{"formula": "BaF2(111)", "case": "ligand transfer F* + Hacac → acac* + HF, which hands acac to a top Ba atom (originally bonded to 7 F), 1.48 nm² cell", "xc": "r2SCAN+rVV10", "atomic charge of the reacting F atom at the transition state from Bader analysis [e]": -0.75, "atomic charge of the reacting H atom at the transition state from Bader analysis [e]": 0.73, "atomic charge of the reacting O atom at the transition state from Bader analysis [e]": -1.29}
{"formula": "fluorinated β-Ga2O3(010), with 11.6 F per nm²", "case": "ligand transfer F* + SiBr(CH3)3 → Br* + SiF(CH3)3, which hands Br to a top Ga atom (originally bonded to 3 F and 2 O), 1.37 nm² cell", "xc": "r2SCAN+rVV10", "remark": "the surface is metastable, as it has a lower form", "atomic charge of the reacting F atom at the transition state from Bader analysis [e]": -0.81, "atomic charge of the reacting Si atom at the transition state from Bader analysis [e]": 2.87, "atomic charge of the reacting Br atom at the transition state from Bader analysis [e]": -0.49}